Simulation summary

With r²SCAN+rVV10, we obtain for the (10-10) surface of Ti2Al in P63/mmc (7.8 Å film) an E_vac − EF of 4.04 eV. With DFT-r2SCAN, we obtain for cesium tantalum bismuth oxide (Cs4Ta3BiO12) in Im-3m a D(E) averaged from about 0.4 eV below to about 0.4 eV above EF of 0.483 states/eV per atom. Calculations on a neutral N interstitial in CaFe2Al3 in Cmcm (24-atom cell) with PBEsol+DMFT yield a largest persistent d-electron local moment in the paramagnet of 1.075 Bohr magnetons and a largest instantaneous d-electron local moment of 1.950 Bohr magnetons. Calculations on a (100) slab of VFePtPd intermetallic in I-4m2 (film 3.8 angstroms in thickness) with DFT-PBEsol (remark: doubtful) yield an E_vac − EF of 4.87 eV. Calculations on the TaSiC2(010) surface in Cm (film 8.1 angstroms in thickness) with PET-OMat-S (machine-learned potential) yield a surface energy σ of 1.69 J/m². With PET-OMat-S (machine-learned potential), we obtain for potassium lanthanum rhenium nitride (K2LaReN4) in I-4 (remark: doubtful: it relaxed to a cell whose proportions differ from the given one's by over 8%) a bulk modulus K of 41 GPa. Calculations on the point defect Se_Te (site 5 of 7) in magnesium cadmium mercury telluride (Mg2CdHg4Te7) in Cm (1 out of 21) with DFT-r2SCAN yield a lattice parameter a of 7.999 Å, a b-axis lattice constant of 4.618 Å, a cell length c of 26.39 Å, an average nearest-neighbor distance at the 4-coordinate dopant site of 2.693 Å and a change in average atomic volume of -0.931 %. With DFT-r2SCAN, we obtain for a neutral Rb vacancy in RbLiCl2 in Cmcm (48-atom cell) (remark: doubtful) a net spin magnetisation per cell of 0.991 Bohr magnetons. With DFT-PBEsol, we obtain for tantalum iron phosphide (TaFeP) in Pnma a cell volume per atom of 12.4 Å^3/atom. Calculations on the (110) surface of WCr4 in I4/m (13.7 Å film) with DFT-PBEsol yield an E_vac − EF of 3.95 eV. Calculations on the neutral point defect V_Cu in ScCoCuIn intermetallic in F-43m (32 atoms per supercell, pure elements as reference) with DFT-PBEsol yield an E_f of 0.24 eV. Calculations on the (110) surface of Mg2Rh in I4/mmm (4.5 Å film) with r²SCAN+rVV10 yield an E_vac − EF of 4.03 eV. With DFT-r2SCAN, we obtain for the perovskite lanthanum yttrium oxide(100) surface (film 12.1 angstroms in thickness) a VBM depth below vacuum of 5.38 eV. With DFT-HSE06, we obtain for YScGa2N4 in P2/m a calculated widest DOS gap near the Fermi level EF of 2.534 eV and a calculated HOMO-LUMO energy gap ΔEHL of 2.534 eV. Calculations on the neutral point defect Li_In in beta-NaFeO2-type lithium thioindate (simulation box of 32 atoms) with DFT-PBEsol (remark: doubtful: the moment doesn't fit the electron count, so bands are partly filled on this k-mesh) yield a net spin magnetisation per cell of 1.694 Bohr magnetons and a maximum atom-resolved spin moment of 0.209 Bohr magnetons. Calculations on an isolated sheet of InSbSe3 in Cmc21 (N = 2 layers) with rVV10 yield an electron effective mass of 0.38 m₀.